ZnO in the NaCl (B1) structure containing 25% calcium on the metal sites, fully relaxed Zn$_{36}$Ca$_{12}$O$_{48}$ supercell, one special quasi-random structure
functional: HSE06 on r2SCAN+rVV10 geometries
remark: not checked against measurements
highest filled level relative to the wurtzite phase's (aligned at the anions): 0.12 eV
lowest empty level relative to the wurtzite phase's (aligned at the anions): 0.36 eV